First-principles data

PBEsol run on As4Se4BrClI2, sheet (remark: doubtful: the k-points may have missed a band edge, or a crossing of bands) finished: electron effective mass = 0.42 m_e
PET-OMAD-S (machine-learned potential) run on Cu2Al2Se3Te (space group C2), -0.8% uniaxial strain along [100] finished: energy relative to the unstrained cell = 0.257 meV/atom, uniaxial stress, positive in tension = -0.452 GPa
LAK run on Sr2TiMnO6 (space group P4/mmm), +2% uniaxial strain along [100] (remark: not the ground state) finished: magnetic moment = 0.30 μB/atom
GFN1-xTB (tight binding) run on O2Ru (space group Pa-3) finished: shear modulus (Hill average) = 79.47 GPa, Young's modulus (Hill average) = 208.3 GPa, elastic constant C11 = 281.4 GPa, elastic constant C12 = 134.7 GPa, elastic constant C44 = 83.81 GPa, Poisson's ratio (Hill average) = 0.311 [measured: C44 = 144 GPa (cubic Pa-3, Brillouin scattering)]
PBE+U run on Rb3MgCo2F9 (space group P4/mmm) finished: magnetic moment = 0.00 μB/atom
rigid-ion Morse (force field) run on Ba3ZrTi2O9 (space group Amm2), +2% biaxial strain in the (001) plane, other dimensions held (remark: doubtful) finished: energy relative to the unstrained cell = 12.82 meV/atom, mean in-plane stress, positive in tension = 7.253 GPa
LDA run on F8GeSnSr2 (space group P4mm) finished: electron effective mass = 0.73 m_e
PBE run on BaO6SrTi2 (space group Amm2), (001) in-plane biaxial strain of +4.5% finished: volume = 13.8 Å³/atom
PBEsol run on CoMgO2 (space group Pmn21) finished: largest spin moment on one atom = 2.497 μB
MACE-MPA-0 (machine-learned potential) run on CPtSiSn (space group P3m1) (remark: without LO-TO splitting) finished: highest zone-center phonon = 686 cm-1
HSE06@PBE run on GaBPSb (space group P3m1), -1.6% biaxial strain in the (10-10) plane finished: computed smallest direct gap = 1.441 eV
PBEsol run on Te (space group C2/m), at 2 GPa finished: density of states within about 0.4 eV of the Fermi level = 0.539 states/eV per atom
PBE+rVV10L run on Ge3Si2C (space group Cm) (remark: doubtful: it includes the strain energy of another functional's geometry) finished: formation energy = 0.39 eV/atom
PBE run on Ni3Se2 (space group R32), on the lattice of Ni3S2 finished: density of states within about 0.2 eV of the Fermi level = 0.368 states/eV per atom, Drude plasma energy (mean over directions) = 3.529 eV, Drude plasma energy (in the basal plane) = 3.520 eV, Drude plasma energy (along c) = 3.548 eV, resistivity times mean free path, ρλ (mean over directions) = 17.29 10⁻¹⁶ Ω m², resistivity times mean free path, ρλ (in the basal plane) = 17.44 10⁻¹⁶ Ω m²
GFN1-xTB (tight binding) run on MoNbS2Se2 (space group R3m) finished: elastic constant C33 = 99.23 GPa, elastic constant C44 = 4.76 GPa, Poisson's ratio (Hill average) = 0.337
MACE-MPA-0 (machine-learned potential) run on EuSiZn (space group Immm) finished: formation energy = -0.48 eV/atom